tetragonal Hf2MnIn(110) surface (P4/mmm, No. 123), 6.6 Å film
functional: r2SCAN
density of electronic states g(E) within roughly 0.2 eV on either side of the Fermi level: 0.749 states/eV per atom